First-principles data

Within a mean-field microkinetic model on r2SCAN+rVV10//rev-vdW-DF2 (worse than guessing on published processes), thermal-mode ALD Ir on Ir(111) (precursor: IrH(PF₃)₄, co-reactant: HCOOH) (doses: 10 Pa for 2 s then 100 Pa for 10 s, with 5 s purges) (remark: this model missed its lab check; unlimited, CVD-like growth from an endless supply of gas) is found to have a net Ir atom uptake per ALD cycle at 300 °C of 0.40 atoms/nm².